DFT results

[vdW-DF2] LiPS3 in C2/m, (110)-oriented surface, slab thickness = 22.5 Å: ionization potential = 6.41 eV
[SevenNet-0 (machine-learned potential)] TiMoCo2Si2 in Pmn21 (remark: without LO-TO splitting): highest zone-center phonon = 382 cm-1
[PBEsol] CdGePAs in R3m, (11-20)-oriented surface, slab thickness = 8.1 Å: surface energy = 0.31 J/m2
[PBEsol] alpha-PbO2-type germanium dioxide: lattice constant a = 4.326 Å, lattice constant b = 5.346 Å, lattice constant c = 4.792 Å, density = 6.271 g/cm³, mean distance to the nearest neighbour = 1.875 Å, mean distance from Ge to its 6 nearest neighbours = 1.902 Å [lab value: GeO2 (amorphous): density 3.64 g/cm³]
[PBE] FeCo2Zn in P4/mmm, (110)-oriented surface, slab thickness = 8.1 Å: magnetic moment = 1.33 μB/atom
[PBE+D3] BeCdSn2P4 in I-4, (100)-oriented surface, slab thickness = 8.5 Å (remark: doubtful: it includes the strain energy of another functional's geometry): surface energy = 1.01 J/m2
[PBE+D3(BJ)] Ga2PAs in P3m1, (11-20)-oriented surface, slab thickness = 5.9 Å: theoretical smallest direct gap = 1.420 eV [lab value: GaP0.5As0.5 (alloy, F-43m): smallest direct gap 2.04 eV (polycrystal, 1e+17 carriers per cm³, 300 K, electroreflectance)]
[r2SCAN+SOC] rocksalt lead selenide (remark: doubtful: it includes the strain energy of another functional's geometry): formation energy = -0.63 eV/atom [lab value: formation enthalpy -103 kJ/mol (cubic)]
[MACE-MPA-0 (machine-learned potential)] Sn3SiGe2O12 in P2: bulk modulus = 23 GPa
[EAM (force field)] AlFeCoNi in I4/mmm: transverse speed of sound in a polycrystal = 2.882 km/s, elastic Debye temperature = 417.3 K
[HSE06] Cs2SBr3I3 in R3m: theoretical band gap = 1.68 eV
[r2SCAN] Li3Ga2 in R-3m, (0001)-oriented surface, slab thickness = 4.6 Å: density of states within about 0.2 eV of the Fermi level = 0.511 states/eV per atom
[HSE06@PBE] GeSi2N4 in P21/m, (010)-oriented surface, slab thickness = 7.4 Å: theoretical band gap = 2.34 eV
[revPBE] Sr3Hg2 in P4/mbm (remark: doubtful): density of states within about 0.2 eV of the Fermi level = 0.932 states/eV per atom
[PET-OMAD-S (machine-learned potential)] InGaAl3As5 in R3m, Si substituting for Al (site 3 of 3), 1 in 12: substitution energy = 1.08 eV
[vdW-DF-C09] Bi2Te3 (bismuth telluride) in R-3m, sheet, 1 ML: electron affinity = 4.30 eV [lab value: Bi2Te3 (R-3m): electron affinity 5.2 eV]
[PBEsol] Ga3AlAs4 in Amm2, neutral antisite As on the Al sublattice (As(Al)), 32-atom simulation cell: theoretical gap between filled and empty levels = 0.000 eV
[PBE] TiO (titanium monoxide), (11-20) film, roughly 8 Å in thickness, outermost Ti sites occupied by Si: ionization potential = 4.30 eV
[optB88-vdW] HfZr2MoB8 in Pmmm (remark: doubtful: it includes the strain energy of another functional's geometry): formation energy = -0.82 eV/atom
[PBE+D3(BJ)] HfZrSe4 in C2/m, sheet, 3 layers: electron affinity = 5.19 eV
[PBE] Sc3InN4 in C2/m, (010)-oriented surface, slab thickness = 6.5 Å: ionization potential = 4.18 eV
[HSE06@PBE] Sr2PdO3 in Immm, (001)-oriented surface, slab thickness = 6.4 Å: electron affinity = 2.13 eV
[PBE+rVV10L] WTiO4 in Cm: density of states within about 0.4 eV of the Fermi level = 0.224 states/eV per atom
[PBE] Cs4PdNiSb4 in C2/m, (010)-oriented surface, slab thickness = 7.6 Å (remark: doubtful: the cells may differ in a second way, such as a distortion that only some of them made, so their differences needn't come from the stated change): ionization potential = 2.26 eV